Task: estimate the PBE0-D3(BJ) on r2SCAN+rVV10 geometries result for the reaction Si-C + CH3OH → Si-OCH3 + H-C of one molecule with one Si-C bond in hydrogenated amorphous silicon-carbon alloy (a-SiC:H) with 42 at.% H (model composition Si40C44H60) (at one 1.88 Å bond picked as typical, with the attacked Si bonded to 3 C and 1 Si, and the leaving C to 2 H and 2 Si at angles of 101°, 113° and 116° to the bond) (remark: barely checked against measurements; the glass is a bond-switching model; probably about 0.2 eV too low, to judge by coupled cluster on molecules).
Answer: transition-state energy (relative to the free gas and the empty glass) 2.90 eV and activation barrier (from the molecule's lowest state beside the bond) 2.96 eV

Task: estimate the optB88-vdW//rev-vdW-DF2 result for Al(C2H5)3 adsorbed on Al-terminated RuAl(100) with 3.1 Cp groups per nm² adsorbed beforehand (periodic surface cell of 1.61 square nanometres) (remark: the same calculation in rev-vdW-DF2 missed its lab check on clean surfaces).
Answer: adsorption energy (negative if bound) -1.09 eV

Task: estimate the HSE06 on r2SCAN geometries result for an In atom (neighbours O at 2.05, 2.06, 2.17 and 2.24 Å; nearest metal Zn at 3.00 Å; 4.99 Å from the defect) at an O vacancy with one H 3.9 Å away (charge 0; as H on metal; the missing O was bonded to 1 In, 2 Ga and 1 Zn; the metals nearest to the vacant site are In at 2.0 Å, Zn at 2.3 Å, Zn at 2.4 Å, In at 2.6 Å and Zn at 3.5 Å) in InGaZnO4 in a low-density amorphous state at 5.24 g/cm³ (remark: not checked against measurements; a learned potential made the glass; it may ionize in a larger cell; this method's Ga and In couplings were 30 to 70% too small in two measured radicals; the isotropic part lacks core polarization; this form is never the stable one in HSE06).
Answer: isotropic ¹¹⁵In hyperfine coupling 218 MHz, principal ¹¹⁵In hyperfine value (smallest in size) 216 MHz, principal ¹¹⁵In hyperfine value (middle in size) 216 MHz and principal ¹¹⁵In hyperfine value (largest in size) 222 MHz

Task: estimate the RPBE//rev-vdW-DF2 result for the reaction Al(dmap)(CH3)* → Al(CH3)* + dmap* on Al/Cu-terminated θ-CuAl2(101) (dmap: 1-dimethylamino-2-propoxide).
Answer: activation barrier from the adsorbed reactant 1.26 eV

Q: What does optB88-vdW//rev-vdW-DF2 give for *HCOOH → *HCOO + *H on PF3*-precovered Rh(111), 3.0 PF3* nm⁻² (periodic surface cell of 1.01 square nanometres) (remark: the same calculation in rev-vdW-DF2 missed its lab check on clean surfaces' barriers; any barrier to entering the layer is left out)?
A: The energy of the transition state relative to the gas-phase reactant is -0.42 eV.

Q: What does r2SCAN give for interstitial O in amorphous Ga-Zn-O with an Ga/Zn atomic ratio of 2/1 (site stable as a peroxide ion at charge 0, where one O sits 1.96 Å from Ga and 2.02 Å from Zn and the other 1.98 Å from Zn and 1.98 Å from Ga) (remark: a learned potential made the glass; not checked against measurements, and a related check on crystals missed; the RPA puts such levels lower in energy; one site in one model; includes a lasting rearrangement of the glass)?
A: The transition level below conduction band (0/-2) is 1.44 eV.

Task: estimate the PBEsol on r2SCAN geometries result for a Mn-for-Zr substitution in ZrSi2 (space group Cmcm, orthorhombic) (rich limits from the elemental reference phases or the onset of spontaneous vacancy formation, neglecting secondary compound phases) (remark: not checked against measurements).
Answer: solution energy (Zr-rich, Mn from bulk Mn) 3.00 eV and solution energy (Si-rich, Mn from bulk Mn) 0.73 eV

Task: estimate the r2SCAN+rVV10 with PBEsol's Born charges and ε∞ result for a BaTiO3-based perovskite alloy with 2 Sr on the Ba sublattice and 2 Zr on the Ti sublattice per 8 formula units (one quasi-random cell, stress-free, space group Cm, pseudocubic axes a ≤ b ≤ c, single domain at 0 K and fixed strain) (remark: this method missed its lab check; the cell is polar, so this may be a frozen ferroelectric's response).
Answer: mean static permittivity 44.7, static permittivity along a 52.2, static permittivity along b 52.2 and static permittivity along c 29.7

Task: estimate the DD-r2SCAN result for C on O's site next to a vacancy of O in monoclinic HfO2 (space group P21/c) (on the O site with 4 Hf neighbours at a mean 2.20 Å and the O site with 3 Hf neighbours at a mean 2.08 Å, net spin 0 μB at charge 0 and 1 μB at charge -1) (remark: such values missed their lab check).
Answer: relaxation energy (charge 0, from the geometry of charge -1) 1.12 eV, Huang Rhys factor (charge 0, from the geometry of charge -1) 36, effective phonon energy (charge 0, along the 0/-1 configuration coordinate) 25 meV, relaxation energy (charge -1, from the geometry of charge 0) 1.06 eV, Huang Rhys factor (charge -1, from the geometry of charge 0) 35 and effective phonon energy (charge -1, along the 0/-1 configuration coordinate) 25 meV

Task: estimate the r2SCAN result for an O atom (bonded to 3 In; 2.85 Å from the defect) at interstitial H (charge -1; as a hydroxyl; nearest metals In at 2.5 Å, In at 2.6 Å, In at 2.7 Å, In at 2.8 Å and In at 2.9 Å) in In2O3 in the amorphous phase (remark: such values missed their lab check; a learned potential made the glass; it may ionize in a larger cell; metals trap two of the electrons, and in HSE06 such forms are almost never as stable as charge +1; includes a lasting rearrangement of the glass; the sign means little, as η is near 1).
Answer: quadrupole coupling C_Q of ¹⁷O 4.58 MHz and field-gradient asymmetry η 0.95

Task: estimate the PBEsol on HSE06 geometries result for the B-K pair (B_{Si}–K_{i}) in low quartz (SiO2) (charge +1, spin 1/2, about C1 symmetry, nucleus: Si with 4 O at 1.59 to 1.65 Å, 1.65 Å from the atom with the most spin) (remark: the isotropic part lacks core polarization).
Answer: isotropic ²⁹Si hyperfine coupling a 35.8 MHz and axial ²⁹Si hyperfine coupling b (A∥ = a + 2b) -0.79 MHz

Q: What does r2SCAN+rVV10 give for a gain peak (mostly the symmetric C-H stretch of CH2 bonded to two C) in the infrared difference spectrum (after less before, reacting groups only, field normal to the surface, 20 cm-1 line width) of the step Si-H* + Ru(EtCp)(dmpd) → Si-Ru(EtCp)* + Hdmpd (dmpd = 2,4-dimethylpentadienyl) on H-terminated Si(100)-(2×1) (one H per dimer atom) (slab model with a cell area of 1.2 nm²) (remark: the product may have lower forms)?
A: The harmonic wavenumber is 2979 cm-1.

Q: What does HSE06 ΔSCF give for an O atom (bonded to 2 Si at 1.62 to 1.64 Å with an angle of 128°; 4.0 Å from the defect's centre; 1.4 Å into the amorphous SiO2 from the interface at the N face (000-1) of GaN) at an O vacancy (charge +2; 1.3 Å into the amorphous SiO2 from the interface at the N face (000-1) of GaN) in a stack of SiO2 on the polar faces of GaN (remark: atoms' shifts narrowly missed their lab check; one small model of the interface; includes a wider rearrangement of the stack)?
A: The core-level O 1s binding-energy shift (relative to the same atom without the defect) is 1.31 eV.

Task: estimate the harmonic transition-state theory on RPBE//rev-vdW-DF2 result for the reaction Ru(CH2CHCH2)2(cod)* → Ru(CH2CHCH2)2* + cod* on Ru(0001) precovered with 1.9 CH2CHCH2 per nm² (1.59 nm² cell, cod: 1,5-cyclooctadiene) (remark: DFT didn't follow the whole path; the saddle is mainly another motion than the bond's breaking; may be too fast, as any rise to the separated fragments isn't counted; the reactant is unbound in this method, so this means little).
Answer: log10 of the forward rate constant in s⁻¹ (200 °C) -11.5, log10 of the forward rate constant in s⁻¹ (300 °C) -6.9 and log10 of the forward rate constant in s⁻¹ (400 °C) -3.6

Q: What does rev-vdW-DF2 give for gaseous In2(C10H22N2O2)(iPr)4 (C10H22N2O2 has SMILES CC(C)(C)N([O-])CCN([O-])C(C)(C)C) (from the crystal with space group P21/c, 4 formula units per primitive cell, hypothetical packing copied from the Ga analogue)?
A: The dipole moment is 4.04 D, the mean In-O bond length is 2.157 Å, the mean In-C bond length is 2.217 Å and the mean In-N bond length is 2.354 Å.

Q: What does HSE06-D3(BJ)//r2SCAN+rVV10 give for the ligand transfer F* + TiCl4 → Cl* + TiFCl3, which hands Cl to the added Al atom (originally bonded to 5 F; already with 1 Cl in place of as many F) on α-AlF3(01-12) with an added AlF3 monomer (in-plane supercell area: 1.92 nm2) (remark: not checked against measurements)?
A: The adsorption energy before reaction (negative if bound) is -1.55 eV, the reaction energy (from the separated reactants to the separated products) is 0.30 eV, the reaction energy (from the separated reactants to the adsorbed products, before desorption) is -1.49 eV and the desorption energy of the gaseous product is 1.79 eV.